1. Ti$_{3}$Pd$_{2}$PtIn$_{3}$ (P$\bar{6}$2m, #189): v2-sregTM N(E) within ~0.2 eV of E$_{F}$ 0.523 states/eV per atom, spin polarisation near the Fermi level 7.96 %, maximum local spin moment 0.423 μB
2. MoReIrGe (F-43m): PBEsol+SOC N(E) within ~0.2 eV of E$_{F}$ 1.086 states/eV per atom
3. Ti$_{4}$AgAl$_{5}$ (P4/mmm, #123), +1.6% uniaxial strain along [001]: LDA+SOC N(E) within ~0.2 eV of E$_{F}$ 0.768 states/eV per atom
4. Au$_{5}$In$_{4}$Bi (P3m1, #156): BEEF-vdW N(E) within ~0.2 eV of E$_{F}$ 0.401 states/eV per atom
5. Zr$_{4}$RuAlC$_{2}$ (P$\bar{6}$m2, #187), at 8 GPa: LDA N(E) within ~0.2 eV of E$_{F}$ 0.606 states/eV per atom
6. Sn$_{3}$S (Pmm2, #25), +3% biaxial strain in the (001) plane: LDA+SOC (remark: doubtful: the k-mesh, or the interpolation on it, may be too coarse) N(E) within ~0.2 eV of E$_{F}$ 0.432 states/eV per atom, ⟨v$_{F}$⟩ 6.915 10⁵ m/s
7. Ag2Cd2InGa (Pm), +3.6% biaxial strain in the (001) plane: optB88-vdW N(E) within ~0.2 eV of E$_{F}$ 0.336 states/eV per atom
8. Ca$_{2}$RuPdZn (Imm2, #44): vdW-DF2 N(E) within ~0.2 eV of E$_{F}$ 0.549 states/eV per atom
9. K$_{3}$RhO$_{4}$ (I4/mmm, #139): AM05 N(E) within ~0.2 eV of E$_{F}$ 0.646 states/eV per atom, spin polarisation near the Fermi level 98.40 %, maximum local spin moment 0.902 μB
10. CaAg$_{6}$Pb$_{2}$ (P4/mmm, #123): HSEsol+SOC (remark: doubtful: the k-mesh, or the interpolation on it, may be too coarse) N(E) within ~0.2 eV of E$_{F}$ 0.317 states/eV per atom
11. BaSrRu2O6 (Imm2): LDA N(E) within ~0.2 eV of E$_{F}$ 0.709 states/eV per atom, spin polarisation near the Fermi level 1.64 %, maximum local spin moment 0.888 μB
12. Au$_{3}$Mg$_{4}$ (I4/mmm, #139): HSE06 N(E) within ~0.2 eV of E$_{F}$ 0.269 states/eV per atom
13. Ta$_{4}$VWMn$_{2}$ (P4/mmm, #123), +3% biaxial strain in the (001) plane: PBEsol N(E) within ~0.2 eV of E$_{F}$ 0.762 states/eV per atom, strain energy E$_{s}$ 34.14 meV per atom, ⟨σ$_{∥}$⟩ (tension positive) 11.79 GPa
14. Zr4Mo2C3 (P3m1): SCAN N(E) within ~0.2 eV of E$_{F}$ 0.943 states/eV per atom
15. RuIrCu$_{2}$Al$_{2}$ (Fmm2, #42): PBEsol N(E) within ~0.2 eV of E$_{F}$ 0.530 states/eV per atom, Voigt–Reuss–Hill shear modulus 28.90 GPa, isotropic Young's modulus in the Voigt–Reuss–Hill (VRH) scheme 82.61 GPa, Poisson's ratio (Voigt–Reuss–Hill average) 0.429, longitudinal sound speed in the polycrystalline material 4.873 km s⁻¹, v$_{t}$ (polycrystal) 1.715 km s⁻¹
16. Cr3B4 (Immm), at 12 GPa: PBEsol N(E) within ~0.2 eV of E$_{F}$ 0.608 states/eV per atom
17. TiV$_{5}$Mo$_{2}$ (I4/mmm, #139): optB88-vdW N(E) within ~0.2 eV of E$_{F}$ 1.610 states/eV per atom
18. MgRuIn (Amm2, #38): r2SCAN+D3(BJ) N(E) within ~0.2 eV of E$_{F}$ 0.361 states/eV per atom
19. TaNbW$_{2}$ (Pmmm, #47), +1.5% biaxial strain in the (001) plane: LDA N(E) within ~0.2 eV of E$_{F}$ 0.703 states/eV per atom, ⟨v$_{F}$⟩ 6.635 10⁵ m/s
20. LuScMn4C4 (F222): PBEsol N(E) within ~0.2 eV of E$_{F}$ 0.729 states/eV per atom
21. LaCoH5 (Immm), at 4 GPa: PBEsol N(E) within ~0.2 eV of E$_{F}$ 0.110 states/eV per atom
22. Sc$_{4}$Ag$_{2}$AuAl (R$\bar{3}$m, #166): PBEsol N(E) within ~0.2 eV of E$_{F}$ 0.835 states/eV per atom, Voigt–Reuss–Hill shear modulus 35.55 GPa, isotropic Young's modulus in the Voigt–Reuss–Hill (VRH) scheme 94.86 GPa, stiffness matrix element C11 156.6 GPa, stiffness matrix element C12 73.66 GPa, stiffness matrix element C13 55.64 GPa
23. rhombohedral Fe2AsBr (R3m): PBEsol (remark: not the ground state) N(E) within ~0.2 eV of E$_{F}$ 0.821 states/eV per atom, ⟨v$_{F}$⟩ 1.271 10⁵ m/s, spin polarisation near the Fermi level -61.77 %, maximum local spin moment 2.831 μB
24. PtAg$_{5}$ (P$\bar{6}$2m, #189): rev-vdW-DF2 N(E) within ~0.2 eV of E$_{F}$ 0.310 states/eV per atom